Calculated properties

DFT (LDA) run on cubic Pd2In (space group Fd-3m, cubic) finished: density of states N(E) averaged over approximately E_F ± 0.2 eV = 0.699 states/eV per atom
HSE06+BSE run on orthorhombic ordered Al0.8Ga0.2N (space group Immm, orthorhombic), biaxial ε_∥ = -1.2%, (001) plane finished: n(589 nm) with excitonic effects = 2.326
SCAN+rVV10 run on YAlO3 (space group Imma), -3% uniaxial strain along [100] finished: E_strain = 11.56 meV per atom, uniaxial stress σ (positive in tension) = -11.96 GPa
SevenNet-l3i5 (machine-learned potential) run on hexagonal VAuAl (space group P6_3/mmc, hexagonal) (remark: not the ground state; without LO-TO splitting) finished: ω_max(Γ) = 301 cm^-1
DFT (r2SCAN) run on orthorhombic Ni2AgIn3 (space group Cmmm, orthorhombic) finished: e-ph coupling constant = 0.374, electron MFP at 300 K = 11.49 nm
DFT-PBEsol run on tetragonal Nb2MoAu2 (space group I4/mmm, tetragonal) finished: density of states N(E) averaged over approximately E_F ± 0.2 eV = 0.545 states/eV per atom, G_VRH = 73.48 GPa, Young's modulus E in the Hill approximation = 197.9 GPa, C11 = 297.4 GPa, C12 = 187.4 GPa, C13 = 165.0 GPa
DFT-PBEsol run on rhombohedral ordered PbSnS1.5Se0.5 (space group R-3m, rhombohedral) finished: C44 = 51.39 GPa, Poisson's ratio (Voigt–Reuss–Hill average) = 0.266, longitudinal sound speed in the polycrystalline material = 3.892 km s⁻¹, transverse sound velocity v_t of the polycrystalline aggregate = 2.199 km s⁻¹, Debye temperature Θ_D from the average sound velocity = 247.9 K
DFT (r2SCAN) run on rhombohedral ordered Ca0.5Ba0.5Se (space group R-3m, rhombohedral) finished: formation enthalpy = -2.31 eV/atom
hybrid DFT (HSE06) run on zircon-type HfSiO4, +3% biaxial strain in (001), no Poisson relaxation finished: computed VBM–CBM gap = 6.80 eV [observed: unstrained HfSiO4 (amorphous): band gap = 6.0 eV]
r2SCAN+D3(BJ)-ATM run on Zr3S3Se2Te (space group Cm), -1.5% biaxial strain in the (001) plane finished: computed VBM–CBM gap = 0.00 eV
DFT (r2SCAN) run on rhombohedral K2BaMo2O8 (space group R-3m, rhombohedral), ε_[1-100] = -2%, uniaxial finished: computed VBM–CBM gap = 4.87 eV
DFT (r2SCAN) run on TiCoCuAl (space group Pmmm) finished: computed VBM–CBM gap = 0.00 eV
MACE-MPA-0+D3(BJ) (machine-learned potential) run on orthorhombic MgO2 (space group Cmcm, orthorhombic) finished: min. optical phonon freq. at Γ (imag. as negative) = -91.52 cm^-1
DFT-PBEsol run on orthorhombic Y2Pt2Ag (space group Immm, orthorhombic), at the lattice parameters of Y2Pt2Cu finished: room-temperature resistivity = 25.6 μΩ-cm
MS-PBEl run on cubic Ge3N4 (space group I-43d, cubic) finished: formation enthalpy = 0.05 eV/atom [observed: Ge3N4 (phase not stated): formation enthalpy = -65.3 kJ/mol (298 K)]
DFT (r2SCAN) run on ScPS (space group P4/nmm) finished: volume = 16.6 Å³ per atom